Calculated properties

rev-vdW-DF2 gives the elementary step cyclo[CCH2CH2CH(O)CHCH2CH2CH]* → cyclo[CCH(O)CH2CH2CCHCH2CH2]* + H* on the Rh(111) surface (remark: not checked against measurements) a reaction energy with each species adsorbed separately of -0.41 eV.
rev-vdW-DF2//r²SCAN+rVV10 gives the reaction Hf(NO3)4 → HfN4O12* (with its ring open) at a full inhibitor layer of (dimethylamino)trimethylsilane (bound by SiMe3(NMe2) → SiC5H14N* + ½ H2; 1.9 per nm²) on clean (0001) facet of Ru (1.57 nm² supercell) (remark: not checked against measurements; other bonds change too; the inhibitors move aside, over an unknown barrier) an energy change of reaction from isolated reactants to adsorbed products of -4.57 eV.
rev-vdW-DF2 gives the reaction SiClN(C(CH3)(NCH(CH3)2))(CH(CH3)2)* → iPr-amd* + SiCl* on Ni/Si-terminated NiSi(111) (iPr-amd: N,N'-diisopropylacetamidinate) (remark: not checked against measurements; the surface itself rearranges) a reaction energy with each species adsorbed separately of -0.72 eV.
r²SCAN+rVV10//rev-vdW-DF2 gives Al(CH3)3F_ads + MoF4_ads → Al(CH3)2F_ads + Mo(CH3)F4_ads over Mo(110) (remark: this method puts whole depositions too far uphill; a pose with a barely broken bond is lower) a reaction energy with each species adsorbed separately of -0.16 eV.
r²SCAN on r²SCAN+rVV10 geometries predicts that the reaction Ge-S + H2O → Ge-OH + H-S of one molecule with one Ge-S bond in vitreous GeS2 (local geometry of one site picked for low-energy transition and final states: 2.14 Å bond from the attacked Ge (3 S ligands) to the leaving S (bound to 2 Ge, 100° apart)) (remark: the same calculation in r2SCAN+rVV10 missed its lab check on reaction energies; a learned potential made the glass; the attacked bond doesn't fully break) has a reaction energy relative to the gas-phase molecule and the pristine glass (negative = exothermic) of -0.65 eV.
optB88-vdW//rev-vdW-DF2 predicts that H–N bond cleavage in adsorbed NH, leaving H* and N*, on CoSi2(111) with Si termination (remark: not checked against measurements; the surface itself rearranges) has a reaction energy with each species adsorbed separately of 0.64 eV.
r²SCAN+rVV10//rev-vdW-DF2 predicts that the dissociation of adsorbed AlCl into adsorbed Al and Cl on the Al-terminated Al3Ta(110) surface (remark: this method puts whole depositions too far uphill) has a reaction energy with each species adsorbed separately of -0.22 eV.
optB88-vdW//rev-vdW-DF2 gives the reaction Al(N(CH3)2)2I* → Al(N(CH3)2)I* + N(CH3)2* on Al-terminated θ-CuAl2(001) (remark: this method puts whole depositions too far uphill) a reaction energy with each species adsorbed separately of 0.21 eV.
optB88-vdW//rev-vdW-DF2 gives dissociation of adsorbed SiH2CH2CHCH2 into adsorbed SiHCH2CHCH2 and an adsorbed H atom on Si-terminated IrSi(011) (axes b < a < c) (remark: not checked against measurements) a reaction energy with each species adsorbed separately of -0.12 eV.
rev-vdW-DF2 on r²SCAN+rVV10 geometries predicts that the reaction Si-C + NH3 → Si-NH2 + H-C of one molecule with one Si-C bond in non-crystalline SiCN hydrogenated to 21 at.% H (cell formula Si46N32C26H28) (Si–C 1.91 Å, one bond taken as typical, target Si linked to 2 N and 2 C, outgoing C linked to 4 Si at 98°/118°/137° to the bond) (remark: the same calculation in r2SCAN+rVV10 missed its lab check on reaction energies; the glass is a bond-switching model; other bonds change too; this glass's gap and easiest reactions may be those of defects) has a reaction energy relative to the gas-phase molecule and the pristine glass (negative = exothermic) of 0.89 eV.
r²SCAN+rVV10 gives the reaction 2 As (top layer) → As2(g) + a dimer vacancy (desorption of a group V dimer) at the two atoms of one dimer (bare As and bare As) on 2×1 reconstruction of the clean Si(001) surface (2.36 nm² surface cell) (remark: not checked against measurements; its electronic state is in doubt) a reaction energy to the separated products of 5.37 eV.
r²SCAN+rVV10//rev-vdW-DF2 predicts that the reaction Al(CH3)2* + TiBr4* → Al(CH3)2Br* + TiBr3* on Al-terminated γ-TiAl(110) (remark: this method puts whole depositions too far uphill; the energy of spin polarization is rev-vdW-DF2's; the slab's lower magnetic state isn't used) has a reaction energy with each species adsorbed separately of -0.07 eV.
r²SCAN+rVV10//rev-vdW-DF2 gives the reaction CH3OH* → CH3* + OH* on Ru/Si-terminated CsCl-type RuSi(110) (remark: not checked against measurements) a reaction energy with each species adsorbed separately of -0.31 eV.
HSE06-D3(BJ)//r²SCAN+rVV10 gives the reaction N-H* + MoCl5 → N-MoCl4* + HCl at a full inhibitor layer of 2,2,6,6-tetramethyl-3,5-heptanedione (enol) (bound by Hthd + NH2* → C11H19O2* + NH3; 1.7 per nm²) on amorphous Si3N4, surface groups: 4.3 NH2/nm² + 4.3 NH/nm² (1.16 nm² supercell) (remark: not checked against measurements; its edge-sharing tetrahedra may be unusually reactive; one patch of a glass that a learned potential made; the slab has a lower form) a ΔE, separated reactants → separated products of 0.75 eV.
HSE06-D3(BJ)//r²SCAN+rVV10 predicts that the ligand transfer O* + CCl4 → O-CCl3* + Cl*, which hands Cl to a top Zn atom (originally bonded to 3 O) on ZnO(10-10) (wurtzite, P6_3mc, bare surface) (1.34 nm² surface cell) (remark: not checked against measurements; other bonds change too) has a reaction energy from the separated reactants to the product of -3.40 eV.
r²SCAN on r²SCAN+rVV10 geometries gives the reaction Si-H + HF → Si-F + H2 of one molecule with one Si-H bond in hydrogenated amorphous silicon carbide (SiC:H) with 42% H (modelled as Si40C44H60) (at one 1.49 Å bond picked for a low transition state, with the attacked Si bonded to H at 1.49, C at 1.86, C at 1.90 and C at 1.92 Å, and the leaving H to 1 Si) (remark: the same calculation in r2SCAN+rVV10 missed its lab check on reaction energies; the glass is a bond-switching model) a reaction energy E_rxn (w.r.t. the isolated molecule and bare glass, by-product outgassed, negative if downhill) of -1.42 eV.
ωB97M-V//r²SCAN+rVV10 predicts that the reaction O-H* + Mo(PhEt)2 → O-Mo(PhEt)(PhEt·H)* (Mo(PhEt)2 = bis(ethylbenzene)molybdenum) at a full inhibitor layer of bis(dimethylamino)dimethylsilane (bound by SiMe2(NMe2)2 + H* → SiC4H12N* + C2H7N; 2.1 per nm²), less one molecule per cell, on amorphous SiO2 with 4.1 OH per nm² (1.45 nm² cell) (remark: not checked against measurements; one patch of a glass that a learned potential made; the reference layer relaxed to a lower form; the slab has a lower form) has an energy change of reaction from isolated reactants to adsorbed products of -0.23 eV.
r²SCAN+rVV10//rev-vdW-DF2 predicts that the decomposition of surface-bound BCl3 to surface-bound BCl2 and chlorine adatom on Ir(111) (remark: not checked against measurements) has a reaction energy with each species adsorbed separately of -0.63 eV.
optB88-vdW//r²SCAN+rVV10 gives the reaction O-H* + Hf(NMe2)4 → O-Hf(NMe2)3* + HNMe2 (Hf(NMe2)4 = tetrakis(dimethylamido)hafnium) at a full inhibitor layer of acetic acid (bound by AcOH + OH* → C2H3O2* + H2O; 4.1 per nm²), less one molecule per cell, on amorphous TiO2 with 4.1 OH/nm² (1.46 nm² supercell) (remark: not checked against measurements; one patch of a glass that a learned potential made) an energy change of reaction from isolated reactants to adsorbed products of -2.66 eV and a ΔE, separated reactants → separated products of -1.90 eV.
r²SCAN+rVV10//rev-vdW-DF2 gives the reaction Al(CH3)2Cl2* + ScCl2* → Al(CH3)Cl2* + Sc(CH3)Cl2* on the Al/Sc-terminated Al3Sc(111) surface (remark: this method puts whole depositions too far uphill) a reaction energy with each species adsorbed separately of -0.42 eV.
r²SCAN+rVV10//rev-vdW-DF2 predicts that cleavage of fluorine from surface-bound SiClF2, with SiClF and F both staying adsorbed, on C54-TiSi2(111) terminated by silicon (remark: not checked against measurements) has a reaction energy with each species adsorbed separately of 0.48 eV.
r²SCAN+rVV10 predicts that the reaction AlEt3 → C6H14Al* + H* (by C-H scission; AlEt3 = triethylaluminium) on clean (111) facet of Cu (0.88 nm² supercell) (remark: not checked against measurements) has a reaction energy from the separated reactants to the adsorbed products, with the surface annealed of -1.15 eV.
RPBE//rev-vdW-DF2 predicts that the reaction W((CH3)3CN)2(N(CH3)2)2* → W(CH3C(CH2)(CH3)N)((CH3)3CN)(N(CH3)2)2* + H* on W(110) (remark: this method puts whole depositions too far uphill) has a reaction energy with each species adsorbed separately of -0.55 eV.
r²SCAN+rVV10//rev-vdW-DF2 predicts that SiClCH3(ads) → CH3(ads) + SiCl(ads) on TaSi2(10-12) with Si termination (remark: not checked against measurements) has a reaction energy with each species adsorbed separately of -0.43 eV.